Simulation summary

With SevenNet-0 (machine-learned potential), we obtain for Cl replacing O (site 2 of 5) in O₅Pb₂SnZn [No. 156] (1 of 20 replaced) (remark: doubtful: it includes the strain energy of another functional's geometry) a ΔE_sub of 1.35 eV.

Calculations on Pb replacing In (site 1 of 2) in ordered In₀.₅Ga₀.₅P [No. 160] (1 of 8 replaced) with GGA-PBEsol yield a ΔE_sub of 1.59 eV.

Calculations on Si replacing Sb in half-Heusler CoSbZr (1 of 8 replaced) with GGA-PBE (remark: doubtful: it includes the strain energy of another functional's geometry) yield a ΔE_sub of 0.52 eV.

Calculations on Cd substituting for In (site 2 of 2) in InGa2N3 [R3] (1 in 4) with PET-MAD-S 1.6 (machine-learned potential) yield a ΔE_sub of 2.13 eV.

Calculations on F replacing O in quartz (silica) [No. 152] (1 of 18 replaced) with WC (remark: doubtful: it includes the strain energy of another functional's geometry) yield a ΔE_sub of 3.14 eV.

With GGA-PBE, we obtain for Ta replacing Mo (site 3 of 3) in ordered W₀.₂₅Mo₀.₇₅S₁.₅Se₀.₅ [No. 8] (1 of 6 replaced) (remark: doubtful: it includes the strain energy of another functional's geometry) a ΔE_sub of -0.49 eV.

With DFT-LDA, we obtain for Mn replacing Ni (site 2 of 2) in CoNi₃Si₈ [No. 123] (1 of 12 replaced) a ΔE_sub of -0.17 eV.

Calculations on Cs substituting for Ba in BaCuZnAs2 [I-4m2] (1 in 5) with GGA-PBE yield a ΔE_sub of 2.07 eV.